Computed values

tetragonal CuIn3As2Se2 (P-4m2), interstitial fluorine atom; the study of a defect (r2SCAN+rVV10, against HSE06's band edges); defect formation energy at mid-gap under the most favorable growth conditions 0.84 eV; midgap interstitial formation energy E_form relative to the elemental phase -2.69 eV
monoclinic fergusonite lutetium niobate, interstitial magnesium atom; the study of a defect (r2SCAN, against HSE06's band edges); defect formation energy at mid-gap under the most favorable growth conditions 0.16 eV; midgap interstitial formation energy E_form relative to the elemental phase -1.56 eV
monoclinic Ti9SnO20 (C2/m), substitutional cobalt on the titanium site; the study of a defect (r2SCAN, against HSE06's band edges); defect formation energy at mid-gap under the most favorable growth conditions 0.60 eV
orthorhombic V2Te2O9 (Fdd2), substitutional tin on the tellurium site; the study of a defect (r2SCAN, against HSE06's band edges); defect formation energy at mid-gap under the most favorable growth conditions 2.25 eV
zeta-niobium pentoxide, interstitial carbon atom; the study of a defect (r2SCAN, against HSE06's band edges, with one trapped carrier's self-interaction removed); defect formation energy at mid-gap under the most favorable growth conditions -0.97 eV; midgap interstitial formation energy E_form relative to the elemental phase -0.97 eV
wurtzite AlN (P63mc), As on N's site; the study of a defect (r2SCAN, against HSE06's band edges); defect formation energy at mid-gap under the most favorable growth conditions 3.72 eV
monoclinic Mg2Si2As3P (C2), substitutional gallium on the silicon site; the study of a defect (r2SCAN, against HSE06's band edges); defect formation energy at mid-gap under the most favorable growth conditions 0.55 eV; defect formation energy at mid-gap on the lowest-energy site under the most favorable growth conditions 0.55 eV
cubic ordered InAs0.75P0.25 (P-43m), interstitial cobalt atom; the study of a defect (r2SCAN+rVV10, against HSE06's band edges); defect formation energy at mid-gap under the most favorable growth conditions 1.89 eV; midgap interstitial formation energy E_form relative to the elemental phase 1.54 eV
monoclinic Cu2In2SeS3 (C2), substitutional tellurium on the selenium site; the study of a defect (r2SCAN, against HSE06's band edges); defect formation energy at mid-gap under the most favorable growth conditions 0.27 eV; defect formation energy at mid-gap on the lowest-energy site under the most favorable growth conditions 0.27 eV
triclinic Er4Zr3O12 (P-1), oxygen-on-zirconium antisite; the study of a defect (r2SCAN, against HSE06's band edges); defect formation energy at mid-gap under the most favorable growth conditions 4.23 eV
orthorhombic strontium orthogermanate (Pna21), interstitial manganese atom; the study of a defect (r2SCAN, against HSE06's band edges); defect formation energy at mid-gap under the most favorable growth conditions 1.52 eV; midgap interstitial formation energy E_form relative to the elemental phase 1.02 eV
4H-silicon carbide, substitutional iridium on the silicon site; the study of a defect (r2SCAN, against HSE06's band edges); defect formation energy at mid-gap under the most favorable growth conditions 4.81 eV; defect formation energy at mid-gap on the lowest-energy site under the most favorable growth conditions 4.81 eV
Bi4As2Se3 (P-3m1), Ca on Bi's site; the study of a defect (r2SCAN+rVV10, against HSE06's band edges); defect formation energy at mid-gap under the most favorable growth conditions 0.94 eV; defect formation energy at mid-gap on the lowest-energy site under the most favorable growth conditions 0.94 eV
monoclinic AgCuIn2Te2Se2 (C2), interstitial hydrogen atom; the study of a defect (r2SCAN+rVV10, against HSE06's band edges); defect formation energy at mid-gap under the most favorable growth conditions 1.51 eV
3R-MoSe2 (R3m), interstitial C; the study of a defect (r2SCAN+rVV10, against HSE06's band edges); defect formation energy at mid-gap under the most favorable growth conditions 3.85 eV; midgap interstitial formation energy E_form relative to the elemental phase 3.85 eV
GaAlAsP (R3m), interstitial O; the study of a defect (r2SCAN, against HSE06's band edges); defect formation energy at mid-gap under the most favorable growth conditions 2.42 eV; midgap interstitial formation energy E_form relative to the elemental phase -2.20 eV
orthorhombic Si2Se (Cmcm), interstitial oxygen atom; the study of a defect (r2SCAN+rVV10, against HSE06's band edges); defect formation energy at mid-gap under the most favorable growth conditions 0.99 eV; midgap interstitial formation energy E_form relative to the elemental phase -3.59 eV
rhombohedral NiSi64 (R-3m), substitutional lithium on the nickel site; the study of a defect (r2SCAN, against HSE06's band edges); defect formation energy at mid-gap under the most favorable growth conditions -0.91 eV
Al2BiP (I-42d), Li on Al's site; the study of a defect (r2SCAN+rVV10, against HSE06's band edges); defect formation energy at mid-gap under the most favorable growth conditions 1.52 eV
trigonal Te (P3121), interstitial Zn; the study of a defect (r2SCAN+rVV10, against HSE06's band edges); defect formation energy at mid-gap under the most favorable growth conditions 1.77 eV; midgap interstitial formation energy E_form relative to the elemental phase 0.70 eV
germanium, lutetium substitutional; the study of a defect (r2SCAN, against HSE06's band edges); defect formation energy at mid-gap under the most favorable growth conditions 3.03 eV
orthorhombic magnesium heptaboride (Imma), substitutional palladium on the boron site; the study of a defect (r2SCAN, against HSE06's band edges); defect formation energy at mid-gap under the most favorable growth conditions 4.38 eV
Al2CO (R-3m), Tl on Al's site; the study of a defect (r2SCAN, against HSE06's band edges); defect formation energy at mid-gap under the most favorable growth conditions 3.19 eV; defect formation energy at mid-gap on the lowest-energy site under the most favorable growth conditions 3.19 eV
α-bismuth niobate, substitutional tin on the bismuth site; the study of a defect (r2SCAN, against HSE06's band edges); defect formation energy at mid-gap under the most favorable growth conditions 1.06 eV
wurtzite GaN (P63mc), Pt on Ga's site; the study of a defect (r2SCAN, against HSE06's band edges); defect formation energy at mid-gap under the most favorable growth conditions 6.77 eV
Er2ZnS4 (Pnma), Ca on Er's site; the study of a defect (r2SCAN, against HSE06's band edges); defect formation energy at mid-gap under the most favorable growth conditions 0.00 eV; defect formation energy at mid-gap on the lowest-energy site under the most favorable growth conditions 0.00 eV
cubic magnesium fluoride (Pa-3), substitutional indium on the magnesium site; the study of a defect (r2SCAN, against HSE06's band edges); defect formation energy at mid-gap under the most favorable growth conditions -0.20 eV
tetragonal ordered Sn0.5Ge0.25Si0.25 (I-42d), substitutional boron on the silicon site; the study of a defect (r2SCAN, against HSE06's band edges); defect formation energy at mid-gap under the most favorable growth conditions 0.93 eV
monoclinic Cu2HgGeSe2S2 (C2), interstitial phosphorus atom; the study of a defect (r2SCAN, against HSE06's band edges); defect formation energy at mid-gap under the most favorable growth conditions 2.03 eV; midgap interstitial formation energy E_form relative to the elemental phase 1.76 eV
trigonal ordered CdSe0.8S0.2 (P3m1), substitutional antimony on the sulfur site; the study of a defect (r2SCAN+rVV10, against HSE06's band edges, with one trapped carrier's self-interaction removed); defect formation energy at mid-gap under the most favorable growth conditions 1.15 eV
orthorhombic MgSiAsP (I212121), interstitial nitrogen atom; the study of a defect (r2SCAN, against HSE06's band edges); defect formation energy at mid-gap under the most favorable growth conditions 2.85 eV; midgap interstitial formation energy E_form relative to the elemental phase 0.82 eV
tetragonal MgBeSe2 (I-42d), substitutional copper on the magnesium site; the study of a defect (r2SCAN, against HSE06's band edges); defect formation energy at mid-gap under the most favorable growth conditions 0.03 eV